According to HSE06 + SOC, the InxGa1−xP (x = 0.5)/Ge heterojunction, coherently strained to (110)-oriented GaAs (remark: this method failed a lab check: barrier for electrons) has a conduction band offset ΔE_c (positive if lower in In0.5Ga0.5P) of -0.235 eV.